Calculated properties

| formula | symmetry | case | functional | remark | result | measured |
|---|---|---|---|---|---|---|
| trigonal AgGaSe2 (silver gallium diselenide) | P3m1 | on the lattice of AgInSe2 | GGA-PBEsol | - | density of states within about 0.2 eV of the Fermi level 0.267 states/eV per atom | - |
| tetragonal ZrTi2N3 | I4/mmm | - | GGA-PBEsol | - | density of states within about 0.2 eV of the Fermi level 0.381 states/eV per atom; shear modulus (Hill average) 175.1 GPa; Young's modulus (Hill average) 433.6 GPa; elastic constant C11 512.8 GPa; elastic constant C12 211.6 GPa; elastic constant C13 116.5 GPa | - |
| orthorhombic TiNbMo2 | Imm2 | +0.8% uniaxial strain along [100] | GGA-PBEsol | - | density of states within about 0.2 eV of the Fermi level 0.851 states/eV per atom; mean Fermi velocity 4.319 10⁵ m/s; energy relative to the unstrained cell 0.625 meV/atom; uniaxial stress, positive in tension 1.860 GPa | - |
| monoclinic TaNbCN | Cm | +2.4% uniaxial strain along [100] | optB88-vdW | - | density of states within about 0.2 eV of the Fermi level 0.530 states/eV per atom; mean Fermi velocity 3.307 10⁵ m/s; energy relative to the unstrained cell 7.927 meV/atom; uniaxial stress, positive in tension 9.197 GPa | - |
| Ge2InGaTe5 | P3m1 | +0.75% biaxial strain in the (0001) plane | rev-vdW-DF2 | doubtful | density of states within about 0.2 eV of the Fermi level 0.332 states/eV per atom | - |
| Mn3AlC | Pm-3m | - | LDA | - | density of states within about 0.2 eV of the Fermi level 0.773 states/eV per atom; spin polarisation near the Fermi level -30.85 %; largest spin moment on one atom 1.203 μB | ordered moment = 1.25 μB (perovskite type, for Mn) |
| tetragonal NiMo | P4/mmm | on the lattice of NiFe | GGA-PBEsol | - | density of states within about 0.2 eV of the Fermi level 0.889 states/eV per atom; mean Fermi velocity 4.612 10⁵ m/s; largest spin moment on one atom 0.000 μB | - |
| trigonal YbMn2Sb2 | P-3m1 | -1% biaxial strain in the (0001) plane | GGA-PBEsol | doubtful | density of states within about 0.2 eV of the Fermi level 0.341 states/eV per atom | - |
| CaF2-type PtGa2 | - | - | PW91 | - | density of states within about 0.2 eV of the Fermi level 0.436 states/eV per atom; mean Fermi velocity 9.538 10⁵ m/s | - |
| ordered TiTe1.5S0.5 | - | two-dimensional crystal, +1.5% biaxial strain in its plane | GGA-PBE | - | density of states within about 0.2 eV of the Fermi level 0.574 states/eV per atom | - |
| hexagonal NbPI | P-6m2 | - | rev-vdW-DF2 | - | density of states within about 0.2 eV of the Fermi level 0.923 states/eV per atom | - |
| delta-tungsten mononitride | - | +2.4% uniaxial strain along [1-100] | LDA | - | density of states within about 0.2 eV of the Fermi level 0.492 states/eV per atom; mean Fermi velocity 7.217 10⁵ m/s; uniaxial stress, positive in tension 12.98 GPa | - |
| Pt3NiGeSi3 | Pm | +3% uniaxial strain along [001], other dimensions held | r²SCAN+rVV10 | - | density of states within about 0.2 eV of the Fermi level 0.297 states/eV per atom | - |
| tetragonal ordered Mg0.5Cd0.5Te | P4/mmm | -1% uniaxial strain along [001] | LDA | - | density of states within about 0.2 eV of the Fermi level 0.273 states/eV per atom; mean Fermi velocity 4.781 10⁵ m/s; energy relative to the unstrained cell 0.688 meV/atom; uniaxial stress, positive in tension -0.913 GPa | - |
| hexagonal ScAuGa | P6_3mc | +1.6% biaxial strain in the (0001) plane, other dimensions held | GGA-PBEsol | - | density of states within about 0.2 eV of the Fermi level 0.716 states/eV per atom | - |
| SnSi4CGe4 | R3m | - | MS2 | - | density of states within about 0.2 eV of the Fermi level 0.092 states/eV per atom | - |